crystal	case	theory	C–H distance of the forming or breaking bond in the activated complex [Å]	H–Ru distance of the forming or breaking bond in the activated complex [Å]	C–Ru distance of the forming or breaking bond in the activated complex [Å]
bare Ru(0001) surface	reaction Ta(NMe2)5 → C10H29N5Ta* + H* (by C-H scission; Ta(NMe2)5 = pentakis(dimethylamido)tantalum) at a full inhibitor layer of aniline (bound by aniline → C6H6N* + ½ H2; 1.9 per nm²), less one molecule per cell,, lateral cell area: 1.57 nm²	r2SCAN+rVV10	1.67	1.76	2.62